Simulation summary

Crystal	Case	Functional	Remark	avg. NN bond length at the Cd atom [Å]	Deviation of the cadmium position from the ideal site [Å]	Mean undoped-host bond length at the substitution site [Å]
Cd-doped InP (F-43m, 6.25% of In sites substituted, 1.2×10²¹ cm⁻³)	uncharged dopants in a regular array, lattice held at its r2SCAN+rVV10 size and shape before doping, -43m symmetry at the dopant	r2SCAN	not checked against measurements	2.546	0.00	2.549
GaAs (F-43m) with Cd on 3.12% of the Ga sites (6.9×10²⁰ cm⁻³)	periodic array of neutral dopants, at the undoped r2SCAN lattice, site symmetry -43m	r2SCAN	not checked against measurements	2.571	0.00	2.454